When In2Y7Se3 in #12 is calculated with BLYP (remark: doubtful: it includes the strain energy of another functional's geometry), the energy relative to the composition-weighted average of In3Se and Y3Se in their R-3m forms is -276.9 meV atom⁻¹.